Calculated properties

* MoWS2Se2, Br incorporated on the Se sublattice (Br_Se) (next to 2 Mo and 1 W) in a sheet, 1 out of 12: DFT-HSE06 (remark: doubtful) workfunction 4.58 eV
* SrPt2B (space group P3212), Ga substituting for B, 1 in 9: DFT-r2SCAN D(E) averaged from about 0.4 eV below to about 0.4 eV above EF 0.344 states/eV per atom
* Al2GaV5 (space group I4/mmm, #139), (100) face, t_film = 3.7 Å: r²SCAN+SOC D(E) averaged from about 0.2 eV below to about 0.2 eV above EF 1.218 states/eV per atom
* Rh6WV (space group P-6m2, #187), neutral C in an interstitial position (C_i), 24 atoms per supercell: HSE12s D(E) averaged from about 0.4 eV below to about 0.4 eV above EF 0.571 states/eV per atom
* SnPd5 (space group Cmmm, #65): HISS D(E) averaged from about 0.4 eV below to about 0.4 eV above EF 0.354 states/eV per atom
* ZrNbN (space group P4/nmm), (100) surface, 9.9 Å film: r²SCAN+rVV10 D(E) averaged from about 0.2 eV below to about 0.2 eV above EF 0.503 states/eV per atom
* AuNaI3 (space group C2/m, #12): DFT-PBEsol atomic volume 34.8 Å³/atom
* YCaO4 (space group Cm, #8): DFT-r2SCAN cell parameter a 6.658 angstrom, lattice constant b 3.795 angstrom, unit-cell parameter c 6.438 angstrom, mass per unit volume 3.969 g/cm³, nearest-neighbor distance averaged over all atoms 1.936 angstrom, average distance between Ca and its 7 nearest neighbours 2.420 angstrom
* Sn4AgIr3Sr2 (space group P-4m2, #115), neutral Ir on the Sn site (Ir_Sn) (site 2 of 3), 30 atoms per supercell: DFT-r2SCAN mean radial shift ⟨Δr⟩ of the defect's first neighbours (negative if inward) -0.097 angstrom, maximum atomic displacement in the host lattice 0.098 angstrom
* Hf2Ir2Co2InGa (space group P-4m2), Pb substituting for In, 1 in 4: PET-OMat-S (machine-learned potential) substitution energy 1.29 eV
* Zn3La2Ba (space group P4/mmm, #123), (110) face, t_film = 8.0 Å: DFT-r2SCAN D(E) averaged from about 0.2 eV below to about 0.2 eV above EF 0.928 states/eV per atom
* Sn4Ni15Sb (space group P4/mmm, #123): DFT (LDA) (remark: doubtful: it includes the strain energy of another functional's geometry) heat of formation -0.23 eV per atom
* B2 PdMn, Ag incorporated on the Mn sublattice (Ag_Mn), 12.5% Ag doping: DFT-r2SCAN (remark: not the ground state) D(E) averaged from about 0.4 eV below to about 0.4 eV above EF 0.414 states/eV per atom, spin polarization near EF -35.75 %, total magnetic moment per cell 32.12 μ_B, largest local magnetic moment (spin contribution) 4.301 μ_B
* Pb2ScBa3O9 (space group P-3m1, #164), Cd incorporated on the Pb sublattice (Cd_Pb), 1 out of 4: AM05 (remark: doubtful: it includes the strain energy of another functional's geometry) substitution energy 2.62 eV
* SnNi2Sb (space group Pmmn, #59), (100) face, t_film = 11.9 Å: r²SCAN+rVV10 workfunction 4.73 eV
* Zr5HfC5 (space group P-1, #2), neutral N in an interstitial position (N_i), 33 atoms per supercell: DFT-r2SCAN maximum atomic displacement in the host lattice 0.114 angstrom
* LuCu2O4 (space group I41/a), neutral F interstitial, 28-atom cell, from the pure elements: SevenNet-0 (machine-learned potential) ΔEf 0.10 eV
* Cu4Ni3Co3 (space group P3m1, #156): BEEF-vdW (remark: doubtful: it includes the strain energy of another functional's geometry) heat of formation 0.04 eV per atom
* TlRuF6 (space group R-3m, #166), (11-20) face, t_film = 11.6 Å: SCAN+rVV10 (remark: doubtful: it includes the strain energy of another functional's geometry) specific surface energy 0.16 J/m^2
* Ni2CoSe4 (space group C2/m, #12), (010) face, t_film = 9.0 Å: DFT-r2SCAN nearest-neighbor distance averaged over all atoms 2.302 angstrom, vertical distance between the film's topmost and bottommost nuclei 7.527 angstrom, shortest nearest-neighbor distance 2.227 angstrom
* SnSi9 (space group I-4, #82): DD-r²SCANH calculated maximum gap around the Fermi energy 1.081 eV, calculated ε(lowest unoccupied) − ε(highest occupied) 1.081 eV
* GaIrGe2 (space group Cmcm, #63), (110) face, t_film = 10.7 Å: DFT (LDA) D(E) averaged from about 0.2 eV below to about 0.2 eV above EF 0.306 states/eV per atom
* Ga2CuZr6 (space group P-62m, #189): DFT-r2SCAN heat of formation -0.36 eV per atom
* BiBa2 (space group I4/mmm, #139), Sn incorporated on the Bi sublattice (Sn_Bi), 1 out of 10: r²SCAN+SOC (remark: doubtful: it includes the strain energy of another functional's geometry) substitution energy 0.75 eV
* tetragonal scheelite bismuth vanadium tetraoxide, W incorporated on the vanadium sublattice (W_V), 1 out of 4: r²SCAN+rVV10 total magnetic moment per cell 1 μ_B, largest local magnetic moment (spin contribution) 0.361 μ_B
* PrBa2SbO6 (space group R-3, #148): PBEsol+U largest local magnetic moment (spin contribution) 1.890 μ_B
* W2Mo2Se3Te5 (space group P3m1), neutral Se vacancy (site 3 of 3), 36-atom cell, from the pure elements: rev-vdW-DF2 ΔEf 3.47 eV
* Sc8Co6GaGe (space group I4/mmm): PBEsol+DMFT largest paramagnetic-state d-shell local moment at long times 0.322 μ_B, instantaneous d-shell moment (maximum over sites) 1.436 μ_B, quasi-particle mass in units of the bare band mass 1.486
* Co3Rh2 (space group R-3m, #166): DFT-PBEsol lowest zone-centre optic mode frequency (negative when imaginary) 78.90 cm⁻¹
* SrZn2Al5 (space group Immm), Ga substituting for Al (7-fold site), 1 in 20: optB88-vdW D(E) averaged from about 0.4 eV below to about 0.4 eV above EF 0.270 states/eV per atom
* BaSrGeSe4 (space group P21/m), Pb substituting for Ge, 1 in 4: DFT-r2SCAN substitution energy 1.14 eV
* BiNiIn (space group F-43m, #216): DFT-PBEsol elastic constant C44 22.01 GPa, Poisson's ratio (Voigt–Reuss–Hill average) 0.346, polycrystalline longitudinal sound velocity 3.518 km s⁻¹, S-wave velocity of the polycrystalline material 1.706 km s⁻¹, θD from elastic constants 206.0 K